AgPbSeF (P4/nmm, #129), +1% biaxial strain in the (001) plane by r2SCAN → hole mass (harmonic mean over directions) 0.606 m_e, energy relative to the unstrained cell 0.920 meV/atom, mean in-plane stress, positive in tension 0.803 GPa
SnH3Cl (Cmc21, #36), at 1 GPa by r2SCAN+D3(BJ) → hole mass (harmonic mean over directions) 1.348 m_e
CaCd2S3 (C2/m, #12), on the lattice of CaMg2S3 by r2SCAN → hole mass (harmonic mean over directions) 0.467 m_e, shear modulus (Hill average) 44.63 GPa, Young's modulus (Hill average) 117.6 GPa, Poisson's ratio (Hill average) 0.318, longitudinal speed of sound in a polycrystal 5.697 km/s
cadmium sulphide (R3m, #160), at 6 GPa by r2SCAN+SOC → hole mass (harmonic mean over directions) 0.419 m_e; vs measured: CdS (phase not stated) at ambient pressure: hole mass = 0.8 m_e (weighted average)
Cu6TaVTe8 (P-4m2, #115) by AM05+U → hole mass (harmonic mean over directions) 0.442 m_e
Mg5ZnSe3Te3 (P3m1, #156), -1.5% biaxial strain in the (11-20) plane by HLE17 → hole mass (harmonic mean over directions) 0.586 m_e
chlorine (Cmce, #64) by GLLB-SC (remark: doubtful) → hole mass (harmonic mean over directions) 4.341 m_e
C7H7ClO4 (P-1, #2), +3% biaxial strain in the (010) plane by rVV10 (remark: doubtful) → hole mass (harmonic mean over directions) 5.026 m_e
Zn5SeTe4 (I-4m2, #119) by PBEsol → hole mass (harmonic mean over directions) 0.192 m_e
NaAg3HfTe4 (P-43m), +1.6% uniaxial strain along [001] by LDA → hole mass (harmonic mean over directions) 0.526 m_e
Pb5CdSe3S3 (P4/mmm) by r2SCAN → hole mass (harmonic mean over directions) 0.149 m_e, shear modulus (Hill average) 26.85 GPa, Young's modulus (Hill average) 68.81 GPa, elastic constant C11 91.66 GPa, elastic constant C12 51.45 GPa
Al7N2P2As3 (Cm, #8) by r2SCAN → hole mass (harmonic mean over directions) 0.424 m_e
MgV2S4 (Pnnm, #58) by SOGGA → hole mass (harmonic mean over directions) 0.962 m_e
In2SnF6 (C2/m, #12) by PBEsol → hole mass (harmonic mean over directions) 1.074 m_e
ScGa2AlN4 (Pm, #6) by PBEsol (remark: doubtful) → hole mass (harmonic mean over directions) 0.629 m_e
BaHfAsPO8 (Cm, #8), +2.4% biaxial strain in the (100) plane, other dimensions held by HSE06 (remark: doubtful) → hole mass (harmonic mean over directions) 3.767 m_e
Al7P6Sb (Cm, #8), -0.75% uniaxial strain along [010] by BEEF-vdW → hole mass (harmonic mean over directions) 0.361 m_e
K2PdTe2 (Cmc21) by r2SCAN (remark: doubtful: two programs disagree under PBEsol) → hole mass (harmonic mean over directions) 1.503 m_e
Cu3Al2GaSe6 (C2, #5) by r2SCAN+D3(BJ) (remark: doubtful: the cells may differ in a second way, such as a distortion that only some of them made, so their differences needn't come from the stated change) → hole mass (harmonic mean over directions) 0.518 m_e
H6InGaN2F6 (Cm, #8) by PBEsol (remark: doubtful) → hole mass (harmonic mean over directions) 4.281 m_e
CsNaCd2P2 (P4mm, #99) by PBEsol (remark: doubtful: the gap is so narrow that the bands may be inverted) → hole mass (harmonic mean over directions) 0.449 m_e
CdTe (P42/mnm), +3.38% shear strain between [001] and [110] by MVS → hole mass (harmonic mean over directions) 0.460 m_e; vs measured: unstrained CdTe (F-43m): hole mass = 0.63 m_e
carbon subsulfide (Cmce, #64) by r2SCAN+D3(BJ) (remark: doubtful) → hole mass (harmonic mean over directions) 0.879 m_e
ZnH12TeO9 (R3, #146), at 3 GPa by HSE06 (remark: doubtful) → hole mass (harmonic mean over directions) 3.856 m_e